1. Cl on O's site in amorphous In-Zn oxide (In:Zn = 1:1), at an O site originally bonded to In at 2.10 Å, In at 2.14 Å, In at 2.17 Å, In at 2.18 Å, Fermi level at the conduction band minimum, against ½Cl2 and ½O2: DD-PBE0 (remark: a learned potential made the glass; not checked against measurements; one site in one model; includes a lasting rearrangement of the glass) formation energy (charge -1) 4.02 eV
2. β-gallium oxide (C2/m), substitutional Mn on the Ga site (MnGa), ground-state structure at each charge state q: r2SCAN (remark: not checked against measurements) relaxation volume (charge +1, Fermi level at the valence band top) -2.9 Å³, relaxation volume (charge +1, Fermi level at the conduction band bottom) 4.4 Å³
3. reaction Sc(Cp)* → Sc(cyclo[CCHCHCHCH])* + H* on Sc/Si-terminated ScSi(010) (axes c < a < b): harmonic transition-state theory on rev-vdW-DF2 (remark: this method missed its lab check on barriers; the program warned about an electronic state) log10 of the forward rate constant in s⁻¹ (200 °C) 5.8, log10 of the forward rate constant in s⁻¹ (300 °C) 7.0, log10 of the forward rate constant in s⁻¹ (400 °C) 7.9, log10 of the backward rate constant in s⁻¹ (300 °C, per site at unit coverages) 5.0
4. Si(100)(2×1)-F, one F atop each dimer atom, etch step (*Ge)2SiF2 + HF(g) → (*Ge)SiF3 + *GeH (HF breaking the Si-Ge back bond; once the site has reacted with 1 F2; Ge in place of two of the site's Si neighbours), surface unit cell of 1.18 nm²: r2SCAN+rVV10 (remark: this method missed its lab check on barriers) activation barrier (from the adsorbed state) 1.31 eV, transition-state energy (relative to the separated reactants) 0.94 eV, reverse barrier 2.09 eV, overall barrier (largest rise from any state to a later one) 1.31 eV
5. low-density amorphous structure of InGaZnO₄ at 5.53 grams per cubic centimetre, In atom (neighbours O at 2.04, 2.05, 2.06, 2.15 and 2.62 Å; nearest metal In at 3.15 Å; 2.63 Å from the defect) at interstitial H (charge +1; as a hydroxyl; nearest metals Zn at 2.3 Å, Ga at 2.5 Å, In at 2.6 Å, Zn at 2.8 Å and In at 2.9 Å): r2SCAN (remark: not checked against measurements; a learned potential made the glass; without the cell's charged background, about 0.2 eV higher per unit of positive charge; with the core hole its sign may differ) initial-state In 1s binding-energy shift (relative to its element's mean in the defect-free film) 0.56 eV, initial-state In 1s binding-energy shift (relative to the same atom without the defect) 0.42 eV
6. the reaction CH3CH2CH2CH3* → CH3CH2CH2CH2* + H* on Al-terminated RuAl(100): harmonic transition-state theory on r2SCAN+rVV10//rev-vdW-DF2 (remark: the same calculation in rev-vdW-DF2 missed its lab check on barriers) log10 of the forward rate constant in s⁻¹ (200 °C) -2.5, log10 of the forward rate constant in s⁻¹ (300 °C) 0.0, log10 of the forward rate constant in s⁻¹ (400 °C) 1.7, log10 of the backward rate constant in s⁻¹ (300 °C, per site at unit coverages) 2.7, log10 of the reaction probability per collision from the gas (300 °C) -12.4
7. 4H-silicon carbide, pair made of substitutional As on the Si site and a C-on-Si antisite (AsSi–CSi), 4H polytype, charge +1, C1 symmetry, local vibrational mode: the 6th highest of 6 found about its light atoms, mainly a stretch of C-C, in a phonon gap: r2SCAN (remark: its lab check passed, but had no case like this; the defect has a further local mode, which wasn't calculated) harmonic wavenumber 674 cm-1, harmonic wavenumber (¹³C in place of ¹²C at the defect's C) 670 cm-1, harmonic wavenumber (¹³C in place of ¹²C at a C 1.68 Å from the defect's C) 662 cm-1
8. Zn and Sn co-doped wurtzite GaN (12.5% and 12.5% of cation sites, respectively), 0 GPa, Ga₃₆Zn₆Sn₆N₄₈ quasirandom supercell, single configuration: r2SCAN+rVV10 (remark: this method missed its lab check) optical permittivity perpendicular to c 6.01, optical permittivity along c 6.26
9. OH-terminated amorphous SiO₂ (4.1 OH nm⁻²), reaction [C2F3O2]* + Hf(NMe2)4 → NMe2* + [C2F3O2]Hf(NMe2)3 (Hf(NMe2)4 = tetrakis(dimethylamido)hafnium) at a full inhibitor layer of CF3COOH (bound by CF3COOH + OH* → C2O2F3* + H2O; 3.4 per nm²), less one molecule per cell,, 1.45 nm² surface unit cell: rev-vdW-DF2//r2SCAN+rVV10 (remark: not checked against measurements; one patch of a glass that a learned potential made; the slab has a lower form) reaction energy (from the separated reactants to the adsorbed products) -0.96 eV
10. gaseous IrO2Br2⁺, cation of: dibromodioxoiridium: ωB97M-V//ωB97X-D3(BJ) ground-state spin multiplicity 1
11. BCl + I⁻ channel of DEA to gaseous BClI: PBE0-D3(BJ)//ωB97X-D3(BJ) (remark: not checked against measurements) thermochemical threshold energy at 0 K -0.74 eV
12. wurtzite gallium nitride, substitutional W on the Ga site (WGa), charge state +3, free-carrier scattering neglected, defect concentration 1 × 10²⁰ cm⁻³: HSE06 (partly with r2SCAN force constants) + T-matrix and Boltzmann transport (remark: the same calculation in r2SCAN missed its lab check on dopants that give free carriers; the defect's scattering is probably a little low; from a small supercell, whose images affect the defect strongly) mean phonon-defect scattering rate (1 THz) 0.19 ns⁻¹, mean phonon-defect scattering rate (1.5 THz) 1.1 ns⁻¹, mean phonon-defect scattering rate (2 THz) 4.1 ns⁻¹, mean phonon-defect scattering rate (3 THz) 39 ns⁻¹, mean phonon-defect scattering rate (4 THz) 110 ns⁻¹, mean phonon-defect scattering rate (6 THz) 110 ns⁻¹
13. clean Cu(111), reaction Si2Cl6 → Si2Cl5* + Cl*, 0.88 nm² surface unit cell: RPBE//r2SCAN+rVV10 (remark: r2SCAN+rVV10 missed its lab check on barriers) transition-state energy (relative to the separated reactants) 1.98 eV
14. O-deficient, Lu-doped monoclinic ZrO₂ (P21/c), 6.25% of cation sites holding Lu and 1.56% of O sites empty for charge neutrality, 0 GPa, Zr₃₀Lu₂O₆₃ quasirandom supercell, single configuration: r2SCAN+rVV10 (remark: not checked against measurements) shortest edge of the pseudocubic cell 5.146 Å, middle edge of the pseudocubic cell 5.235 Å, longest edge of the pseudocubic cell 5.303 Å
15. O_3≡Si• defect near the interface of SiO₂ on the polar faces of 4H-SiC, 4.6 Å into the amorphous SiO2 from interface 1, the Si face, (0001), of 4H-SiC against SiO2, total charge 0, reaction: Si-H + NH3 → Si-NH2 + H2: r2SCAN+rVV10 (remark: one path at one site in one model; an end point may not be fully relaxed; not checked against measurements) energy of the transition state relative to the neutral passivated site alone and NH3 in the gas 1.61 eV, energy of the final state relative to the neutral passivated site alone and NH3 in the gas -0.75 eV
16. β-Si3N4(10-10) with 4.5 NH2 and 4.5 NH per nm², N atom (in C6H18HfN3; bonded to 2 C and Hf; one of 3 alike) of the adsorbed product of the step N-H* + Hf(NMe2)4 → N-Hf(NMe2)3* + HNMe2, coverage 0.76 per nm²: PBEsol ΔSCF on r2SCAN+rVV10 geometries (remark: not checked against measurements; the product may have lower forms) core-level N 1s binding-energy shift (relative to N bonded to 2 C and Hf in gaseous Hf(NMe2)4) -1.44 eV
17. VSi₂ (vanadium disilicide) (P6₂22), H bound to the V vacancy, 1 V and 2 Si around the hydrogen atom: r2SCAN vibrational energy ħω of H in the fixed host (lowest of three modes) 89 meV, vibrational energy ħω of H in the fixed host (middle of three modes) 109 meV, vibrational energy ħω of H in the fixed host (highest of three modes) 182 meV
18. tetragonal (P42/nmc) Hf0.5Zr0.5O2 with La on 6.25% of the cation sites, Si on 3.12% of the cation sites and compensating vacancies on 1.56% of the O sites, stress-free, one quasi-random Zr15Hf14La2SiO63 cell: LDA (remark: not checked against measurements) shortest edge of the pseudocubic cell 5.056 Å, middle edge of the pseudocubic cell 5.061 Å, longest edge of the pseudocubic cell 5.113 Å
19. single Sb_Si defect 0.6 Å beneath the Si-terminated (111) surface of C54-TiSi₂, shortest axis a, longest axis c, antimony relaxes out of the lattice site: rev-vdW-DF2 (remark: the clean surface is partly reconstructed) height of Sb above the clean surface's top atoms 0.17 Å, displacement of Sb from the lattice site 0.83 Å, distance from Sb to the nearest Si 2.67 Å, distance from Sb to the nearest Ti 2.68 Å, Bader charge of Sb -0.53 e, largest displacement of a host atom 0.13 Å
20. single Ru adatom at a B step of stepped Ru(0001) (triangular microfacet, every third step-edge site being Sb): RPBE (remark: the same calculation in r2SCAN+rVV10 missed its lab check on metal adatoms; the adatom is metastable, as it's lower once it enters or rearranges the surface; functionals disagree on its spin; the added element's arrangement is assumed) adsorption energy at the step's foot, from the free atom (negative if bound) -5.135 eV
21. polar orthorhombic (Pca21) HfO2 with Ce on 12.5% of the cation sites, with the dopants filling adjacent cation planes in turn, normal to the polar phase's a axis, stress-free, Hf28Ce4O64 cell, single domain, axis 1 the long one and 3 along the polarization as counted from fluorite: r2SCAN+rVV10 (remark: not checked against measurements) elastic constant C11 375 GPa, elastic constant C22 390 GPa, elastic constant C33 370 GPa, elastic constant C23 129 GPa, elastic constant C13 115 GPa, elastic constant C12 156 GPa
22. Cs (P63/mmc), r2SCAN structure: r2SCAN + Boltzmann transport with a constant relaxation time (remark: this method missed its lab check on Hall coefficients for a constant mean free path) ordinary weak-field Hall coefficient at 295 K (negative if electron-like) (field along a) -7.68 ×10⁻¹⁰ m³/C, ordinary weak-field Hall coefficient at 295 K (negative if electron-like) (field along c) -7.30 ×10⁻¹⁰ m³/C, ordinary weak-field Hall coefficient at 295 K (negative if electron-like) (averaged over directions) -7.55 ×10⁻¹⁰ m³/C
23. amorphous In-Ga-Zn oxide (In:Ga:Zn = 4:2:3), In atom (bonded to 5 O; to 6 O without the defect; 2.49 Å from the defect) at an O vacancy holding one H (charge -1; as H on metal; the missing O was bonded to 1 In, 1 Ga and 2 Zn; nearest metals Ga at 1.7 Å, Zn at 2.1 Å, In at 2.5 Å, Zn at 2.9 Å and Zn at 3.5 Å): r2SCAN (remark: not checked against measurements; a learned potential made the glass; it may ionize in a larger cell; metals trap two of the electrons, and in HSE06 such forms are almost never as stable as charge +1; without the cell's charged background, about 0.2 eV higher per unit of positive charge; with the core hole its sign may differ) initial-state In 1s binding-energy shift (relative to its element's mean in the defect-free film) 0.11 eV, initial-state In 1s binding-energy shift (relative to the same atom without the defect) 0.19 eV
24. Al(CH₃)₃(a) → Al(CH₃)₂(a) + CH₃(a) on the tungsten (110) surface: rev-vdW-DF2 (remark: the saddle is mainly another motion than the bond's breaking) Al-C distance in the transition state (breaking bond) 2.16 Å, magnitude of the transition state's imaginary frequency (rigid slab) 20 cm-1, net Bader charge on the adsorbate in the transition state 0.03 e, zero-point correction to the forward barrier 0.02 eV
25. MoO₂F₂ + H₂O → MoO(OH)₂F₂ (addition, gas phase): r2SCAN-D4//ωB97X-D3(BJ) (remark: not checked against measurements) activation enthalpy at 298 K (from separated reactants, singlet path) 37.8 kJ/mol
26. O vacancy in amorphous In–Ga–Zn–O with a cation ratio In:Ga:Zn of 1:1:2, EF at CBM, ½O₂ as reference state, 162-atom structure no. 2: HSE06 (relaxed in HSE06) (remark: a learned potential made the glass; not checked against measurements) lowest formation energy plus long-range migration barrier (charge +2) 3.66 eV
27. wurtzite aluminum nitride (P6₃mc), pair made of a N interstitial and a N interstitial (Nᵢ–Nᵢ), q = -2: r2SCAN (remark: such values missed their lab check, which had only other elements) initial-state Al 2p binding-energy shift from the perfect crystal (one atom 1.4 Å from the defect's centre) -1.69 eV, initial-state Al 2p binding-energy shift from the perfect crystal (one atom 1.9 Å from the defect's centre) -1.77 eV, initial-state Al 2p binding-energy shift from the perfect crystal (one atom 2.6 Å from the defect's centre) -1.10 eV, initial-state Al 2p binding-energy shift from the perfect crystal (one atom 2.7 Å from the defect's centre) -1.10 eV, initial-state Al 2p binding-energy shift from the perfect crystal (mean over 2 atoms 2.9 Å from the defect's centre) -0.90 eV, initial-state Al 2p binding-energy shift from the perfect crystal (one atom 3.2 Å from the defect's centre) -1.03 eV
28. zinc-blende InP (F-43m), O on P's site next to O on P's site, in its lowest form at each charge: HSE06 transition level above valence band (+2/0) 0.66 eV, pressure coefficient of the transition level's height above the valence band (+2/0) -48 meV/GPa, pressure coefficient of the transition level's depth below the conduction band (+2/0) 137 meV/GPa
29. Sn–O bond-breaking reaction of Sn(OH)₃-OSn(OH)₃ (SnO₂ cluster model) in water with NH₂OH as the O-nucleophile, 3 added explicit waters, c(etchant) = 1 mol/L, via initial addition of the new group to the metal: ωB97M-V/SMD//B3LYP-D4 (remark: this method missed its lab check; the metal has fewer neighbors than in many solids, so may react far more easily than its film; the metal may hold too few waters; ωB97M-V's barriers on metals are below measured ones; forms with a further bridge, which can be much lower, were left out) gas-phase electronic part of the Gibbs energy barrier at 25 °C 117.9 kJ/mol, continuum solvation part of the Gibbs energy barrier at 25 °C -57.8 kJ/mol, zero-point part of the Gibbs energy barrier at 25 °C -9.0 kJ/mol, thermal enthalpy part of the Gibbs energy barrier at 25 °C -2.8 kJ/mol, entropic (-TΔS) part of the Gibbs energy barrier at 25 °C 4.6 kJ/mol
30. gas-phase dissociative ionization e⁻ + iBu → CH3CH(CH)CH3 + H⁺ + 2 e⁻, parent molecule: isobutyl radical: CCSD(T)//ωB97X-D3(BJ) (remark: not checked against measurements) thermochemical threshold energy at 0 K 18.19 eV
31. subsurface interstitial C under the Co/Si-terminated CoSi(100) surface, 1.3 C atoms/nm², most stable site 2.15 to 4.3 Å deep: rev-vdW-DF2 (remark: this method missed its lab check on pure metals) energy relative to C on the surface 2.10 eV
32. gas-phase reaction TaO(NMe2)3 → Ta(O)H(NMe2)2 + MeN=CH2: ωB97M(2)//PBE0-D3(BJ) (remark: not checked against measurements) reaction enthalpy at 298 K 186.9 kJ/mol